lithium barium chloride (LiBaCl3) [Pm-3m, No. 221] by PBE+D4 -> bulk modulus 37 GPa
TiSnS4, sheet, -2% biaxial strain in its plane by PBEsol -> WF 6.46 eV
BaTiO3 [Amm2], +2.4% biaxial strain in the (100) plane, other dimensions held by PBE -> lowest optical phonon frequency at Γ (imaginary shown as negative) 63.62 cm^-1
RbN2 [I4/mmm], +0.75% biaxial strain in the (100) plane by r2SCAN -> volume 21.5 Å³ per atom
In2GaPSb2 [I-4m2], -1% uniaxial strain along [001] by r2SCAN -> average lateral strain 0.333 %
monoclinic HfO2 [P21/c], -1% biaxial strain in the (001) plane by PBE -> average electron effective mass 1.48 mₑ
GaIn3Se3S [P3m1, No. 156] by PBE+D3(BJ) -> hole conductivity effective mass (directional harmonic mean) 0.154 mₑ
Zr4CN3 [Pmmm, No. 47] by PBE (remark: doubtful: it includes the strain energy of another functional's geometry) -> formation energy -1.58 eV atom⁻¹
indium gallium zinc oxide (InGaZnO4) [R3m, No. 160], uniaxial strain ε = -3% along [0001] by PBEsol -> average electron effective mass 0.19 mₑ; vs lab value: unstrained InGaZnO4 (amorphous): electron mass 0.34 m_e
Co8Ge5Si3 [R3, No. 146], at p = 9 GPa by PET-MAD-S 1.6 (machine-learned potential) -> volume 10.9 Å³ per atom
iron germanide (FeGe2) [Fmmm, No. 69], at p = 20 GPa by PBE -> density of states within about 0.4 eV of the Fermi energy 0.443 states/eV per atom, maximum site-projected spin moment 1.082 μB; vs lab value: FeGe2 (I4/mcm) at ambient pressure: ordered moment 1 μB (for Fe, 4.2 K, approximate)
Na-Li-Sc compound NaLi6Sc [R-3m, No. 166] by PBEsol -> lattice parameter along the a axis 4.978 Å, cell parameter along the c axis 24.54 Å, volumetric mass density 1.036 g/cm^3, average nearest-neighbor distance 2.973 Å